Calculated properties

compound; space group; system; method; result
NiFeGe2; No. 26; -1.5% (001) biaxial strain; PET-OMat-S (machine-learned potential); "strain energy per atom 3.145 meV atom⁻¹; mean in-plane stress (negative in compression) -2.605 GPa"
CoMn3Ge4; No. 146; at a pressure of 4 GPa; DFT-PBE; "lattice constant a 6.634 angstrom; unit-cell parameter c 8.119 angstrom; crystallographic density Dx 8.280 g/cm3; mean nearest-neighbour distance 2.395 angstrom; mean bond length between the Co site and its 13 nearest neighbours 2.686 angstrom"